A Zn atom (bonded to 4 O; to 5 O without the defect; 3.63 Å from the defect) at an O vacancy holding two H (charge +2; as one H on metal and a hydroxyl; the missing O was bonded to 3 Ga; nearest metals Ga at 1.5 Å, Zn at 2.9 Å, Ga at 3.0 Å, Ga at 3.0 Å and Ga at 3.0 Å) in amorphous In-Ga-Zn oxide (In:Ga:Zn = 1:4:1) was studied in r2SCAN (remark: not checked against measurements; a learned potential made the glass; includes a lasting rearrangement of the glass; without the cell's charged background, about 0.2 eV higher per unit of positive charge; with the core hole its sign may differ), where its initial-state chemical shift of the Zn 1s binding energy from its mean in the defect-free film equals -0.08 eV and its defect-induced initial-state shift in the Zn 1s binding energy of the same atom equals 0.04 eV.
Within LAK on r²SCAN geometries, an O atom (bonded to 4 In; 2.64 Å from the defect) at an O vacancy with one H 3.3 Å away (charge -1; as H on metal; the missing O was bonded to 3 In and 1 Zn; the metals nearest to the vacant site are In at 1.8 Å, In at 1.9 Å, In at 2.0 Å, In at 3.4 Å and In at 3.5 Å) in amorphous indium-zinc oxide (2:1 In:Zn) (remark: such values missed their lab check; a learned potential made the glass; metals trap two of the electrons, and in HSE06 such forms are almost never as stable as charge +1) is found to have a nuclear quadrupole coupling constant C_Q of ¹⁷O of -0.97 MHz.
Mo(s) formation from Mo(C₆H₆)₂(g) and 15 O₂(g) with 12 CO₂(g) and 6 H₂O(g) as by-products was studied in r²SCAN+rVV10//rev-vdW-DF2 (remark: this method missed its lab check, putting depositions too far uphill), where its reaction energy from total electronic energies equals -62.62 eV, its Gibbs free energy of reaction at 200 °C and 1 bar partial pressure of each gas equals -63.38 eV, its Gibbs free energy of reaction at 300 °C and 1 bar partial pressure of each gas equals -63.63 eV and its Gibbs free energy of reaction at 400 °C and 1 bar partial pressure of each gas equals -63.89 eV.
Within ωB97M-V/SMD//B3LYP-D4, the aqueous cleavage of the Si-B bond of SiF3-BH3⁻ (a cluster model of boron-doped silicon) by HF (1 M etchant, 3 more waters treated explicitly, associative channel) (remark: this method missed its lab check) is found to have a gas-phase electronic component of the free-energy barrier at 25 °C of 99.8 kJ/mol, an implicit-solvent correction to the activation free energy at 25 °C of -26.7 kJ/mol, a ΔZPE term of the free-energy barrier ΔG‡ at 25 °C of 1.8 kJ/mol, a thermal enthalpy contribution to the Gibbs free energy of activation at 25 °C of 2.2 kJ/mol and an activation entropy term −TΔS‡ at 25 °C of 43.5 kJ/mol.
Si(CH₃)₃(OH)* dissociation into Si(CH₃)₃* and OH* on W(110) was studied in rev-vdW-DF2 (remark: not checked against measurements), where its reaction energy at infinite separation of the adsorbed species equals -0.64 eV.
Interstitial O next to interstitial O in cubic Y2O3 [Ia-3] (charge -1, spin 1/2, about C1 symmetry) was studied in HSE06 (remark: this charge is never the stable one), where its total oxygen spin population equals 1.00 electrons and its total yttrium spin population equals 0.00 electrons.
Within r2SCAN, a free-standing 1.11 nm thick (10-10) film of Ni2Al3 [P-3m1] (10 atomic layers, both faces Al-terminated) is found to have an optimized spacing between layers 1 and 2, counted from the top surface of 1.071 Å, an optimized spacing between layers 2 and 3, counted from the top surface of 1.182 Å and an optimized spacing between layers 3 and 4, counted from the top surface of 1.116 Å.
Be on Ga's site in beta-Ga2O3 [C2/m] (tetrahedral Ga site, charge -1) was studied in HSE06 (partly with r²SCAN force constants) + T-matrix (remark: not checked against measurements; the defect's scattering is probably a little low; a charged defect's resonance can depend on the cell's size; the change in the bonds probably reaches beyond the atoms calculated), where its lowest phonon scattering resonance frequency (sharp or broad) from phase-shift analysis equals 5.8 THz.
Within rev-vdW-DF2//r²SCAN+rVV10, the reaction SiH3CH3(g) → SiH2CH3* + H* (dissociative adsorption) at two neighbouring top atoms (bare Si and bare Si) on otherwise H-passivated 4H-SiC(0001) (0.98 nm² simulation cell) (remark: not checked against measurements; its electronic state is in doubt) is found to have an energy of reaction, from isolated reactants to product of -2.97 eV.
Dissolved Os in Ag [No. 225] was studied in optB86b-vdW on r²SCAN geometries (remark: the same calculation in r2SCAN missed its lab check on differences between solutes), where its Q_vac (equilibrium, from the most stable site) equals 2.49 eV.
MoH2Cp2 adsorbed on Si-terminated tetragonal MoSi2(112) precovered with 3.6 N(CH3)2 per nm² (periodic surface cell of 1.65 square nanometres) was studied in RPBE//rev-vdW-DF2 (remark: the same calculation in rev-vdW-DF2 missed its lab check on clean surfaces; an adsorbed state may be short-lived; it binds differently on the clean surface), where its coverage-induced change in adsorption energy from the clean surface (positive if weaker) equals 2.29 eV.
polar orthorhombic (Pca21) HfO2 with Gd on 12.5% of the cation sites and compensating vacancies on 3.12% of the O sites (clamped to the polar phase's (111) plane at 0% biaxial strain, in its own lowest orientation, one quasi-random Hf28Gd4O62 cell) was studied in r²SCAN+rVV10, where its average Bader charge per Gd atom equals 2.21 e, its average Bader charge per Hf atom equals 2.72 e and its average Bader charge per O atom equals -1.37 e.
Within r²SCAN+rVV10, a bilayer of WSiGeN4 (N-Ge-N-W-N-Si-N from the bottom) on WSiGeN4 (N-Si-N-W-N-Ge-N from the bottom) sliding from AbBcBbA BaAcAaB to AbBcBbA CbBaBbC stacking (sites labeled bottom to top, uppercase for anions and lowercase for cations) (remark: not checked against measurements) is found to have a lattice constant a (taken from the isolated layer and kept fixed) of 2.945 Å, a magnitude of the electrostatic potential drop across a lone WSiGeN₄ layer on this lattice of 0.501 V, an interlayer binding energy (in AbBcBbA BaAcAaB stacking) of 30.14 meV/Å², a sliding barrier (out of AbBcBbA BaAcAaB stacking) of 40.46 meV per unit cell, a sliding barrier per area (out of AbBcBbA BaAcAaB stacking) of 5.388 meV/Å² and a sliding barrier (out of AbBcBbA CbBaBbC stacking) of 2.23 meV per unit cell.
Within RPBE//rev-vdW-DF2, the dissociation of SiH₂Br₂* into SiHBr₂* and H* on the Si-terminated HfSi(210) surface (lattice parameters b < c < a) (remark: not checked against measurements) is found to have a reaction energy at infinite separation of the adsorbed species of -0.13 eV.
Within r²SCAN+rVV10, a Cl atom (in Cl3Si; bonded to Si, and to Ti of the surface; one of 2 alike) of the adsorbed product of the step SiCl3* → SiCl2* + Cl* (earlier: Si2Cl6 dissociates at its bond to SiCl3; SiCl3 = trichlorosilyl) on bare TiN(100) (coverage 0.86 per nm²) (remark: the program warned about the relaxation's electronic state; the product may have lower forms) is found to have a length of the Cl–Si bond of 2.19 Å, a chlorine–titanium bond distance to the surface of 2.70 Å and a perpendicular height above the outermost heavy atom of the adsorbate-free substrate of 2.6 Å.
ZrO₂ (polar orthorhombic Pca2₁) doped with La on 6.25% of the cation sublattice and charge-balanced by vacancies on 1.56% of O sites (εxx = εyy = -2% referred to the polar phase's (111) plane, this phase's own lowest-energy orientation, one SQS realization, Zr₃₀La₂O₆₃) was studied in PBEsol (remark: not checked against measurements), where its relative energy with respect to the ferroelectric Pca2_1 film equals -0.7 meV per formula unit.
A Ga atom (bonded to 4 O; 2.55 Å from the defect) at interstitial H (charge -1; as a hydroxyl; nearest metals Ga at 2.5 Å, In at 2.6 Å, In at 2.6 Å, Ga at 2.6 Å and In at 3.1 Å) in amorphous indium gallium zinc oxide with an atomic ratio of In:Ga:Zn = 3:1:1 was studied in r2SCAN (remark: such values missed their lab check; a learned potential made the glass; metals trap two of the electrons, and in HSE06 such forms are almost never as stable as charge +1; the sign means little, as η is near 1), where its ⁷¹Ga quadrupole coupling C_Q (eQV_zz/h) equals -13.9 MHz and its EFG asymmetry parameter η equals 0.99.
Within LAK on r²SCAN geometries, an In atom (bonded to 6 O; to 5 O without the defect; 2.85 Å from the defect) at interstitial H (charge -1; as a hydroxyl; nearest metals Ga at 2.5 Å, Ga at 2.6 Å, In at 2.8 Å, In at 3.0 Å and In at 3.1 Å) in amorphous In-Ga oxide (In:Ga = 1:2) (remark: such values missed their lab check, which had only other elements; a learned potential made the glass; metals trap two of the electrons, and in HSE06 such forms are almost never as stable as charge +1; includes a lasting rearrangement of the glass) is found to have a ¹¹⁵In quadrupolar coupling constant C_Q of 191 MHz.
the reaction cyclo[CH2CH2CH2CH2CH2]* → cyclo[CH2CH2CH2CH2CH]* + H* on Al/Cu-terminated η2-CuAl(001) (axes b < c < a) was studied in harmonic transition-state theory on r²SCAN+rVV10//rev-vdW-DF2 (remark: the same calculation in rev-vdW-DF2 missed its lab check on barriers), where its log₁₀ of the forward rate constant kf (s⁻¹) at 200 °C equals -0.3, its log₁₀ of the forward rate constant kf (s⁻¹) at 300 °C equals 1.8, its log₁₀ of the forward rate constant kf (s⁻¹) at 400 °C equals 3.3, its log10 of the backward rate constant in site⁻¹ s⁻¹ at 300 °C and unit coverages equals 1.6 and its log10 of the reactive sticking probability at 300 °C equals -10.2.
Within LC-ωPBE-D3(BJ)/SMD//B3LYP-D4, Si–N bond cleavage in water of the SiRN model cluster Si(SiH₃)₃–NHSiH₃ by OH⁻ (1 M etchant, 3 more waters treated explicitly, associative channel) (remark: this method missed its lab check; ωB97M-V's Si-N barriers are far below those from measured etch rates) is found to have a Gibbs free energy barrier at 25 °C (largest rise from the reactants or any preceding minimum) of 65.3 kJ/mol and a log10 of the per-bond transition state theory rate in s⁻¹ at 25 °C in 1 M etchant of 1.3.
Within rev-vdW-DF2, adsorbed atomic Cl on Al/Rh-terminated, (110)-oriented RhAl predosed with O to a coverage of 8.9 × 10¹⁴ atoms/cm² (periodic surface cell of 1.01 square nanometres) (remark: this method missed its lab check on clean surfaces; the surface itself rearranges; may include a further rebuilding of the surface) is found to have an Ead (negative = bound) of -3.59 eV and a coverage-induced change in adsorption energy from the clean surface (positive if weaker) of -0.04 eV.
F_O–Hᵢ in α-quartz GeO₂ (charge +1, spin 1/2, about C1 symmetry, nucleus: O with 2 Ge at 1.76 Å, 1.76 Å from the atom with the most spin) was studied in r²SCAN on HSE06 geometries (remark: this charge is never the stable one; in a test radical the isotropic part was over 25% off the all-electron value), where its a_iso(¹⁷O) equals -60.0 MHz and its ¹⁷O anisotropic hfi parameter (A∥ − a)/2 equals -19.5 MHz.
Ta in fcc Rh (at the Σ3 (111)[11̄0] coherent twin STGB) (substitutional at Rh site, 1.33 solute atoms/nm²) was studied in LAK + Landauer transport (remark: the same calculation in r2SCAN missed its lab check on pure metals' clean boundaries; may not be converged), where its solute-induced increase in specific grain boundary resistance equals 0.0694 fΩ m², its RA equals 0.137 fΩ m², its mean probability of electron backscattering at the interface equals 23.4 % and its Landauer conductance divided by cross-sectional area equals 1.714 ×10¹⁵ S/m².
Within PBEsol, diffusion of the interstitial B along the coincidence interface of Al3Sc(111) with Ti-terminated TiN(111) (lattices matched 1:4 by surface cells, in-plane rotation 0°, TiN lattice strained to fit by -3.4% and -3.4%) (remark: the same calculation in r2SCAN missed its lab check; an idealized interface) is found to have a migration energy barrier in the [101̄] direction of 1.42 eV, a migration energy barrier in the [1̄21̄] direction of 1.42 eV, a migration barrier along the easiest direction, referenced to bulk of -0.22 eV and a migration barrier in the easiest direction minus the bulk's, plus the segregation energy of -0.72 eV.
Within PBEsol ΔSCF on HSE06 geometries, a Si atom (bonded to 1 H at 1.48 Å and 3 Si at 2.33 to 2.34 Å; bonded to the added H; 1.9 Å into the Si from the interface) at P on Si's site with added H (charge 0; 3.2 Å into the Si from the interface) in a stack of SiO₂/Si(001) (remark: atoms' shifts narrowly missed their lab check; one small model of the interface; the frozen core made Si's shifts 12% too large in test molecules) is found to have a Si 2p core-level shift (CLS) referenced to the same atom in the defect-free cell of -0.25 eV, an initial-state term of ΔEB(Si 2p) relative to the same atom in the defect-free model of -0.37 eV and a final-state contribution to the Si 2p core-level shift relative to the same atom without the defect of 0.12 eV.
Within HSE06-D3(BJ)//r²SCAN+rVV10, the reaction Al(CH3)* + 2 F* → Al vacancy + AlF2(CH3)(g) at a top Al atom (originally bonded to 3 F and 3 O) on fluorinated α-Al₂O₃(0001) with 10.2 F/nm² (on a reconstructed surface, cell area 1.37 nm²) (remark: not checked against measurements; a state may be metastable; the surface has many rebuilt forms, and lower ones may exist) is found to have an E_des of the etch product of 4.42 eV.
the conversion of surface-bound H₂O₂ to surface-bound OOH and one H adatom on Ir(111) with acac preadsorbed at an areal density of 3.1 nm⁻² (1.61 nm² cell, acac: acetylacetonate) was studied in RPBE//rev-vdW-DF2 (remark: the layer has a lower arrangement that the search missed; the search may have missed a lower arrangement of the layer; it binds differently on the clean surface; the clean surface's cell may differ in width), where its ΔΔE_TS (covered − clean, each vs. gas phase) equals 0.61 eV.
Sc_Zr–V_O in baddeleyite (ZrO₂) (charge 0, spin 1/2, on the O site with 3 Zr at a mean 2.09 Å, about C1 symmetry, nucleus: O with 4 Zr at 2.11 to 2.28 Å, 4.97 Å from the atom with the most spin) was studied in r²SCAN on HSE06 geometries, where its site spin magnetisation (Voronoi-cell integration) equals 0.009 electrons.
Co₅₀Mo₅₀ with an amorphous structure (rapid quench from the liquid, moments initialised ferromagnetically) was studied in PBEsol (remark: a learned potential made the glass), where its minimum Co–Co interatomic distance equals 2.23 Å, its minimum Co–Mo nearest-neighbour separation equals 2.22 Å and its minimum Mo–Mo interatomic distance equals 2.36 Å.
Within LAK on r²SCAN geometries, a Zn atom (bonded to 5 O at 1.91 to 2.22 Å) in amorphous indium gallium zinc oxide with an atomic ratio of In:Ga:Zn = 2:1:2 (quenched structure 6, no defects) (remark: such values missed their lab check; a learned potential made the glass) is found to have a C_Q(⁶⁷Zn) of 29.1 MHz.
Within r2SCAN, an O atom (bonded to 2 In and 2 Zn; 3.15 Å from the defect) at an O vacancy (charge 0; the missing O was bonded to 4 Zn; nearest metals Zn at 1.6 Å, Zn at 1.8 Å, Zn at 1.8 Å, Zn at 2.2 Å and Zn at 2.7 Å) in amorphous indium-zinc oxide (1:5 In:Zn) (remark: such values missed their lab check; a learned potential made the glass; it may ionize in a larger cell) is found to have a nuclear quadrupole coupling constant C_Q of ¹⁷O of -2.77 MHz and an EFG asymmetry parameter η of 0.34.
Within RPBE, Ni segregated to the coincidence interface between Mo(110) and TiN(001) (area per solute 0.84 nm², supercell with 12:10 surface cells, rotation angle 26.2°, in-plane strains in TiN of -1.9% and -4.1%) (remark: not checked against measurements; an idealized interface, with no sites tried inside the TiN) is found to have a min E_seg vs. substitutional solute in bulk Mo (E_seg < 0: segregation favored) of -1.56 eV.